We ran r2SCAN+rVV10 on rhombohedral SrAg₄Sb₂ (space group R-3m, No. 166) and found that its net magnetic moment μ is 0.00 Bohr magnetons per atom.
When tetragonal FeSe (space group P4/nmm, No. 129) is calculated with r²SCAN, the net magnetic moment μ is 0.00 Bohr magnetons per atom.
When Cu4FeCr3O8 (space group R-3m) is calculated with r2SCAN+U, the net magnetic moment μ is 0.25 Bohr magnetons per atom.
We ran PBE on α-K₂ZnBr₄ (space group P2₁/m, No. 11) and found that its net magnetic moment μ is 0.00 Bohr magnetons per atom.
We ran r²SCAN on rhombohedral Sr₂HfTiO₆ (space group R32, No. 155) and found that its net magnetic moment μ is 0.00 Bohr magnetons per atom.
When tetragonal CsMn₂AsPo (space group I4mm, No. 107) is calculated with r2SCAN+rVV10, the net magnetic moment μ is 0.00 Bohr magnetons per atom.
When tetragonal CsAgHgS₂ (space group I-4m2, No. 119) is calculated with r²SCAN, the net magnetic moment μ is 0.00 Bohr magnetons per atom.
When trigonal SrCaCdN₂ (space group P3m1, No. 156) is calculated with r²SCAN, the net magnetic moment μ is 0.00 Bohr magnetons per atom.